DFT results

CoRbCsCl4 (P21/m) / r²SCAN+U+rVV10 shifted to the HSE06 gap / long-wavelength refractive index: 1.65 / electronic part of the relative permittivity (ε_el): 2.72 / 589 nm refractive index: 1.67 / birefringence in the long-wavelength limit: 0.008 / double refraction for 589 nm light: 0.009 / Abbe value: 43
HgAu2Th (Fm-3m) / DFT (r2SCAN) / absorption cross section per unit volume of a small sphere in water from 400 to 700 nm: 26 μm²/μm³ / absorption cross section per unit volume of a small sphere in water from 700 to 1350 nm: 3.5 μm²/μm³